Computed values

Ba3MoO6 [P21/c] (without spin polarization) was studied in r²SCAN, where its density equals 6.20 g/cm3 and its E_coh equals 5.70 eV atom⁻¹.